First-principles data

Task: estimate the r2SCAN+rVV10 result for a surface Cu atom (bonded to 9 Cu, and to C of the adsorbate; 0.2 Å above the adsorbate-free surface's top heavy atom; one of 2 alike) beside intact adsorbed hexafluorobutadiene on bare Cu(111) (coverage 1.14 per nm²).
Answer: shortest Cu–Cu bond length 2.52 Å, longest Cu–Cu bond length 2.61 Å and Cu–C bond length to the adsorbate 2.03 Å